compound & case & theory & remark & result \\
\hline
O vacancy in amorphous Al$_{2}$O$_{3}$ stack with Ru(0001) electrodes & 2.2 Å from the electrode's outer plane at interface 2, at a site bonded to 2 Al + 1 Ru, 10.5×10¹³ per cm² & DFT (PBEsol) & one site in one model; not checked against measurements & defect formation energy for electrons exchanged with the electrode Fermi level, with respect to O$_{2}$ molecules 3.67 eV; scavenging energy for moving this site's O to an interstitial site inside the electrode (negative = favourable) 4.55 eV; ΔE for O transfer from this site to the nearest interface (negative = exothermic) 0.69 eV \\
SiHMe3 adsorbed on bare amorphous InGaZnO4 & coverage 0.86 per nm², reacted: split into SiC3H9 (on O) and H (on O), 1 Si-H bond opened & rev-vdW-DF2//r2SCAN+rVV10 & not checked against measurements; electrons probably enter the slab's conduction band, so it's sensitive to the cell and method; one small patch, and a learned potential made the glass; other products may be lower & adsorption energy of the reacted state relative to the gas-phase molecule (negative if exothermic) -2.00 eV \\